Computed values

- Rh3Ca2As (R-3m), neutral arsenic vacancy (V_As), pure-element reservoirs, 24-atom supercell: PET-MAD-S 1.6 (machine-learned potential) formation energy 4.2 eV
- MnUBa2S2O4 (I4/mmm): DFT-r2SCAN cell volume per atom 19 Å^3/atom
- Ca2PtAu (Amm2), (010) surface, 5.8 Å film: r2SCAN+D3(BJ)-ATM work function φ 3.1 eV
- GaAg2PdY4 (R-3m), (10-10) face, slab thickness = 5.8 Å: DFT-HSE06 density of electronic states g(E) within roughly 0.2 eV on either side of the Fermi level 0.700 states/eV per atom
- Fr5AgSb2 (R-3m), As substituting for Sb, 1 in 8: rSCAN calculated max. energy gap near E_F 0.531 eV, calculated electronic gap between occupied and empty levels 0.531 eV
- Zr3Cu4Si4 (C2/m), Hf substituting for Zr (12-fold site), 1 in 9: WC density of electronic states g(E) within roughly 0.4 eV on either side of the Fermi level 0.420 states/eV per atom
- CuZr4Mg (P4/mmm), (110) face, slab thickness = 8.8 Å: DFT-HSE06 calculated energy gap 0.0 eV
- GaAgBaGe2 (I-4m2): DFT-HSE06 density of electronic states g(E) within roughly 0.4 eV on either side of the Fermi level 0.202 states/eV per atom